{"formula": "Fe₇Mo₆", "sg": "No. 166", "xc": "DFT (r2SCAN)", "relative change in magnetic moment per unit volumetric strain, (dM/M)/(dV/V)": 1.87, "B [GPa]": 188}
{"formula": "Ti₃Te", "sg": "No. 221", "xc": "DFT (r2SCAN)", "relative change in magnetic moment per unit volumetric strain, (dM/M)/(dV/V)": 5.71, "B [GPa]": 113}
{"formula": "TiV2Sn", "sg": "Ama2", "xc": "DFT (r2SCAN)", "relative change in magnetic moment per unit volumetric strain, (dM/M)/(dV/V)": 2.56, "B [GPa]": 115}
{"formula": "RhCo₃Zr₄", "sg": "No. 6", "xc": "DFT (r2SCAN)", "relative change in magnetic moment per unit volumetric strain, (dM/M)/(dV/V)": 6.03, "B [GPa]": 129}
{"formula": "RhMgY₄", "sg": "No. 216", "xc": "DFT (r2SCAN)", "relative change in magnetic moment per unit volumetric strain, (dM/M)/(dV/V)": 10.6, "B [GPa]": 54.1}
{"formula": "Zr3Co", "sg": "Cmcm", "xc": "DFT (r2SCAN)", "relative change in magnetic moment per unit volumetric strain, (dM/M)/(dV/V)": 4.59, "B [GPa]": 99.2}
{"formula": "Ni2Pt3Cu", "sg": "P4/mmm", "xc": "DFT (r2SCAN)", "relative change in magnetic moment per unit volumetric strain, (dM/M)/(dV/V)": 0.84, "B [GPa]": 223}
{"formula": "Al₅CrY", "sg": "No. 123", "xc": "DFT (r2SCAN)", "relative change in magnetic moment per unit volumetric strain, (dM/M)/(dV/V)": 0.95, "B [GPa]": 81.2}
{"formula": "CuPt₂Ni₂", "sg": "No. 71", "xc": "DFT (r2SCAN)", "relative change in magnetic moment per unit volumetric strain, (dM/M)/(dV/V)": 1.00, "B [GPa]": 218}
{"formula": "VSb₃P₆O₂₄", "sg": "No. 146", "xc": "r2SCAN+U", "relative change in magnetic moment per unit volumetric strain, (dM/M)/(dV/V)": 0.00, "B [GPa]": 71.5}
{"formula": "Ti2MnPt2CuAl2", "sg": "P-4m2", "xc": "DFT (r2SCAN)", "relative change in magnetic moment per unit volumetric strain, (dM/M)/(dV/V)": 1.22, "B [GPa]": 158}
{"formula": "GaFeMnW", "sg": "No. 216", "xc": "DFT (r2SCAN)", "relative change in magnetic moment per unit volumetric strain, (dM/M)/(dV/V)": 1.71, "B [GPa]": 169}